Calculated properties

- initially bare Al(111), after adsorbing 7.3 Br per nm², 0.83 nm² cell: r2SCAN+rVV10 (remark: a rebuilt layer, which a real surface needn't reach) number of broken back bonds in the cell 9
- amorphous phase of InGaZnO4 (3 K/ps quench), O atom (bonded to 1 In, 2 Ga and 1 Zn at 1.93 to 2.28 Å), no defects, quench #3: r2SCAN with semicore states (remark: such values missed their lab check; a learned potential made the glass) quadrupole coupling C_Q of ¹⁷O 3.45 MHz
- amorphous In-Ga-Zn oxide (In:Ga:Zn = 10:1:1), In atom (bonded to 6 O at 2.08 to 2.35 Å), defect-free, quenched sample 4: LAK on r2SCAN geometries (remark: such values missed their lab check, which had only other elements; a learned potential made the glass) quadrupole coupling C_Q of ¹¹⁵In -223 MHz
- CH3CH(CH3)NH2* → CH3CH(CH3)NH* + H* on Al/Ni-terminated NiAl(110): r2SCAN+rVV10//rev-vdW-DF2 (remark: not checked against measurements) reaction energy (each species adsorbed separately) 0.02 eV
- wurtzite ZnO with 16.7% Mg on the cation sublattice, (0001) thin film under +2% biaxial strain, one quasirandom Zn40Mg8O48 supercell, monodomain state: r²SCAN (remark: the same calculation in r2SCAN+rVV10 missed its lab check) piezoelectric constant d33,f of a clamped film (along its normal) 10.16 pm/V
- 5-layer stack of GaSe in AbbA BccB AbbA BccB AbbA stacking, site letters run upward through the stack, cations lowercase and anions uppercase: HSE06 on r2SCAN+rVV10 geometries (remark: not checked against measurements) computed band gap 2.04 eV
- CoCp2 adsorbed on hydroxylated monoclinic HfO2(-111), with 2.3 terminal OH, 2.3 bridging OH and 2.3 H2O per nm², intact molecule, surface coverage 0.76 nm^-2: r2SCAN+rVV10 shortest bond from adsorbate C to surface Hf 2.82 Å, largest change in Co-C bond length on adsorption 0.100 Å, largest change in C-C bond length on adsorption 0.028 Å
- pristine β-Si3N4(0001), surface Si atom (bonded to 3 N, and to Cl of the adsorbate; 0.3 Å below the adsorbate-free surface's top heavy atom; one of 3 alike) beside reacted AlCl3 (split into Al (on N) and 3 × Cl (on Si)), adsorbed at a surface density of 0.67 × 10¹⁴ per cm²: r2SCAN+rVV10 (remark: the surface is metastable, as it has a lower form; other products may be lower) shortest bond length Si-N 1.70 Å, longest bond length Si-N 1.76 Å, bond length Si-Cl (to the adsorbate) 2.08 Å
- amorphous mixed oxide of indium, gallium and zinc in the atomic proportions 3:2:1, O atom (bonded to 3 In at 2.06 to 2.11 Å), no defects, quench #2: HSE06 on r2SCAN geometries (remark: such values missed their lab check; a learned potential made the glass) quadrupole coupling C_Q of ¹⁷O 5.37 MHz
- gaseous CoCl(CO), name: carbonylchlorocobalt: ωB97M-V//ωB97X-D3(BJ) change in the cation's energy on relaxing from the neutral's geometry -0.47 eV
- dissociation of CHCl⁻ into CH and Cl⁻ in the gas phase: ωB97M-V//ωB97X-D3(BJ) (remark: not checked against measurements) dissociation energy at 0 K 1.68 eV
- polar orthorhombic (Pca21) ZrO2 with Gd on 6.25% of the cation sites and compensating vacancies on 1.56% of the O sites, (001) film at 0% biaxial strain, one quasi-random Zr30Gd2O63 cell, single domain, axis 1 the long one and 3 along the polarization as counted from fluorite: r2SCAN+rVV10 clamped-ion piezoelectric constant e33 0.61 C/m², internal-strain part of the piezoelectric constant e33 -1.85 C/m², clamped-ion elastic constant C33 421 GPa
- gas-phase dissociation BMeBr2 → BMeBr + Br: ωB97M-V//ωB97X-D3(BJ) (remark: not checked against measurements) bond dissociation energy at 0 K 4.39 eV
- monoclinic ZrO2 (P21/c) alloyed with Sr and Ta at 3.12% and 6.25% of the metal sites, respectively, relaxed lattice parameters and positions (zero stress), one Zr29Ta2SrO64 SQS, no configurational averaging: GGA-PBEsol (remark: not checked against measurements) shortest edge of the pseudocubic cell 5.133 Å, middle edge of the pseudocubic cell 5.218 Å, longest edge of the pseudocubic cell 5.294 Å
- monoclinic gallium sesquioxide, Li substituting for Ga, Ga site in a shell of 4 O, mean radius 1.84 Å, charge states -1 and -2 with net moments of 1 μB and 0 μB respectively, the -2 state being metastable: HSE mass-weighted displacement ΔQ between the charge states (-1/-2) 2.41 amu^½ Å, largest displacement of an atom between the charge states (-1/-2) 0.21 Å
- a-In-Ga-O (cation ratio In:Ga = 1:2), Ga atom (bonded to 5 O at 1.84 to 2.10 Å), no defects, quench #1: LAK on r2SCAN geometries (remark: such values missed their lab check; a learned potential made the glass) quadrupole coupling C_Q of ⁷¹Ga -13.8 MHz
- first transition state in the aqueous oxidation of the Ge-H bond of Ge(GeH3)F2-H (a cluster model of germanium) by H2O2, 3 further explicit waters, etchant at 1 mol/L, multistep oxidation; at this point: Ge-O forms and 2 H transfers: B3LYP-D4/C-PCM Ge-H distance (bond to the leaving group) 1.535 Å, magnitude of the imaginary frequency 592 cm-1, Ge-O distance (forming bond) 2.024 Å, angle between the forming bond and the bond to the leaving group 91 degrees
- clean Cu(111), reaction HfCl4 → HfCl3* + Cl* at a full inhibitor layer of 2,2,6,6-tetramethyl-3,5-heptanedione (enol) (bound by Hthd → C11H19O2* + ½ H2; 1.3 per nm²), less one molecule per cell,, supercell area 1.48 nm², p_gas = 10 Pa: transition-state theory on rev-vdW-DF2//r2SCAN+rVV10 (remark: not checked against measurements; the product can fall back, so it assumes a further step that takes 1 s; with estimated vibrations) log10 of the net rate per site in s⁻¹, ignoring competing reactions (150 °C) -1.4, log10 of the net rate per site in s⁻¹, ignoring competing reactions (250 °C) -3.4, log10 of the net rate per site in s⁻¹, ignoring competing reactions (350 °C) -4.8
- otherwise clean Ge(001)-2×1, with one B atom as the first atom's partner in its dimer, reaction Cl* + H* → HCl(g) (recombinative desorption) at neighbouring atoms of two dimers in one row (Ge-Cl and Ge-H), 2.56 nm² cell: transition-state theory on HSE06-D3(BJ)//r2SCAN+rVV10 (remark: r2SCAN+rVV10 missed its lab check on barriers; the products lie above the transition state) log10 of the rate constant of crossing the barrier in s⁻¹ (300 °C) -1.4, log10 of the rate constant of crossing the barrier in s⁻¹ (400 °C) 0.8, log10 of the rate constant of crossing the barrier in s⁻¹ (500 °C) 2.4
- gas-phase ion-pair formation e⁻ + SiH(OEt)2 → Si(OEt)2⁺ + H⁻ + e⁻: r2SCAN-D4//ωB97X-D3(BJ) (remark: not checked against measurements) thermochemical threshold energy at 0 K 9.26 eV
- substitutional Si on an In site near the amorphous HfO2/amorphous In2O3 interface, d_int = 3.1 Å (in a-In2O3, from interface #1): HISS (remark: one site in one model; a metastable level in HSE06; the glass itself may hold the carrier; includes a wider rearrangement of the stack; the same calculation in HSE06 missed its lab check) transition level above valence band of amorphous In2O3 (+3/+2) 2.50 eV
- the reaction W(CH3)6* → W(CH2)(CH3)5* + H* on W(110): harmonic transition-state theory on rev-vdW-DF2 (remark: this method missed its lab check on barriers; a reactant or product has no intact minimum) log10 of the forward rate constant in s⁻¹ (200 °C) 9.3, log10 of the forward rate constant in s⁻¹ (300 °C) 9.9, log10 of the forward rate constant in s⁻¹ (400 °C) 10.2, log10 of the reaction probability per collision from the gas (300 °C) -0.1
- α-quartz silicon(IV) oxide, Fe substituting for Si, lowest formation energy configuration for each q: HSEsol (remark: not checked against measurements) relaxation volume (charge 0) 6.6 Å³
- gas-phase dissociative ionization e⁻ + benzotriazole → C6H4N3⁺ (SMILES c1ccc2c(c1)[N]N=N2) + H + 2 e⁻: ωB97M-V//ωB97X-D3(BJ) (remark: a ground state's spin is unsure) thermochemical threshold energy at 0 K 13.54 eV